Relaxed structures from a DFT study of a free-standing (211) film of 5 cation layers cut from antipolar orthorhombic (Pbca) HfO2; indexed on a 10.0 × 5.2 × 5.0 Å cell, at +1.5% biaxial strain, bare

They can include metastable forms, forms that only their symmetry keeps from distorting, and reference structures, such as a clean host or a free molecule. Many lattices were held, and may come from another functional. Learned potentials proposed many of the starting structures, and made any amorphous part.

A film (40 Hf and 80 O atoms), relaxed in r2SCAN+rVV10:
120
Lattice="7.3626 0 0 0.2494 12.5173 0 0 0 28.4" pbc="T T F"
O 1.951 2.011 7.02
O 2.647 9.428 7.099
O 4.133 12.208 7.315
O 4.53 3.479 7.429
O 6.438 9.521 7.46
O 0.512 11.999 7.53
O 3.204 6.389 7.636
O 6.856 6.064 7.811
Hf 3.695 1.722 7.963
Hf 2.366 11.173 7.961
Hf 5.842 11.318 8.127
Hf 0.479 1.494 8.246
Hf 4.841 5.22 8.274
O 5.721 1.054 8.519
Hf 1.488 5.426 8.576
Hf 6.83 7.99 8.553
Hf 3.248 8.357 8.635
O 0.672 3.564 8.831
O 2.103 0.562 9.051
O 1.409 7.513 9.074
O 4.302 10.186 9.125
O 5.058 7.321 9.283
O 3.176 4.813 9.549
O 1.887 10.13 9.608
O 5.653 4.403 9.952
O 6.518 11.535 9.991
O 3.85 2.105 10.059
O 0.166 1.62 10.405
O 0.746 5.615 10.478
O 6.945 8.635 10.512
Hf 5.514 0.865 10.723
O 3.237 8.233 10.839
Hf 7.359 3.731 10.873
O 4.043 12.255 10.969
Hf 2.141 1.031 11.088
Hf 3.999 3.94 11.185
Hf 1.273 7.498 11.304
Hf 3.2 10.42 11.254
Hf 5.202 7.689 11.5
O 1.973 3.174 11.555
Hf 7.212 10.582 11.641
O 1.558 11.772 11.599
O 5.657 2.721 11.847
O 4.491 5.805 11.903
O 5.195 9.76 12.014
O 1.477 9.337 12.336
O 6.41 12.409 12.392
O 6.917 7.142 12.52
O 1.999 6.424 12.836
O 2.683 1.248 13.014
O 0.112 4.247 13.016
O 3.822 3.836 13.362
O 4.393 7.837 13.455
O 3.362 10.86 13.469
Hf 1.822 3.047 13.723
O 7.008 10.439 13.813
O 0.11 1.88 13.914
Hf 3.708 5.952 13.869
Hf 5.814 3.18 13.97
Hf 0.311 6.117 14.115
Hf 4.994 9.676 14.206
Hf 6.629 0.059 14.392
O 4.985 1.368 14.44
Hf 1.62 9.836 14.43
O 5.673 5.336 14.516
Hf 3.258 0.205 14.652
O 1.967 4.912 14.825
O 0.922 7.94 14.855
O 1.515 11.952 14.979
O 5.198 11.52 15.338
O 2.461 2.056 15.371
O 3.302 9.339 15.478
O 5.729 8.622 15.812
O 6.246 3.356 15.973
O 3.833 6.414 15.984
O 0.124 6.009 16.312
O 0.823 9.988 16.401
O 6.779 0.543 16.514
Hf 5.509 5.195 16.668
O 3.075 0.089 16.815
Hf 7.453 8.134 16.835
O 3.779 4.068 16.903
Hf 2.119 5.374 16.932
Hf 3.993 8.275 17.048
Hf 1.318 11.823 17.181
Hf 2.913 2.252 17.34
O 1.255 3.55 17.36
O 2.026 7.487 17.469
Hf 5.295 12.019 17.498
Hf 6.907 2.392 17.667
O 5.659 7.076 17.799
O 4.523 10.125 17.852
O 4.88 1.6 17.976
O 1.227 1.186 18.312
O 6.205 4.285 18.394
O 7.006 11.362 18.369
O 2.111 10.932 18.817
O 2.574 5.526 18.933
O 0.174 8.556 18.923
O 3.814 8.157 19.245
O 3.019 2.727 19.391
O 4.655 12.098 19.542
O 6.652 2.203 19.808
Hf 1.864 7.39 19.819
Hf 5.819 7.557 19.786
Hf 3.804 10.214 19.776
Hf 0.405 10.525 20.053
Hf 4.533 1.615 20.165
O 7.423 6.307 20.162
Hf 1.315 1.579 20.404
Hf 6.544 4.374 20.357
O 4.991 5.813 20.473
O 5.751 9.539 20.53
Hf 3.122 4.657 20.634
O 2.028 9.341 20.724
O 0.667 12.313 20.857
O 1.128 3.648 20.972
O 4.834 3.434 21.165
O 3.007 1.101 21.327
O 2.469 6.338 21.38
